First-principles data

compound, space group, theory, result
AgCoRhF6, P312, r2SCAN+U, average volume per atom 14.1 Å^3/atom
Y2AgGa8, P4/mmm, r2SCAN, E_f -0.35 eV atom⁻¹
ZnGaAl5, P4/mmm, r2SCAN, absolute value of eQV_zz/h at the gallium nucleus 2.27 MHz; highest nuclear quadrupole resonance frequency of gallium 1.13 MHz
SrY2Pd3, P4/mmm, r2SCAN, average volume per atom 22.8 Å^3/atom